Calculated properties

crystal	case	theory	remark	segregation energy at the most stable site, relative to an interstitial site in bulk CuAl₂ (negative = favourable) [eV]
interstitial H at the coincidence interface of Al-terminated θ-CuAl2(001) with O-terminated α-quartz SiO2(0001)	1.08 nm² of interface per solute atom, surface cell ratio 3:5, relative rotation 15°, residual SiO₂ strain 3.5% / -0.4%	r²SCAN	not checked against measurements; an idealized interface, with no sites tried inside the SiO2; the partner has distorted	-0.73
interstitial O at the (101)[010] symmetric tilt grain boundary in θ-CuAl2	one solute atom per 0.92 nm²	PBEsol	not checked against measurements; a lower structure of the clean boundary exists	-0.51
interstitial C at the metastable form of the coincidence interface of Al-terminated θ-CuAl2(001) with N-terminated WC-type TaN(0001)	1.08 nm² of interface per solute atom, surface cell ratio 3:15, relative rotation 15°, residual TaN strain 0.1% / -3.7%	PBEsol	not checked against measurements; an idealized interface, with no sites tried inside the TaN; the clean interface may be only metastable; a lower structure may exist	-0.54
interstitial C at the coincidence interface of Al-terminated θ-CuAl2(001) with Ti(0001)	one solute atom per 1.08 nm², matched at 3:15 surface cells, rotated by 15°, Ti strained by 0.1% and -3.6%	PBEsol	not checked against measurements; an idealized interface, with no sites tried inside the Ti; the partner has distorted; the interface was relaxed in a higher electronic state	-2.58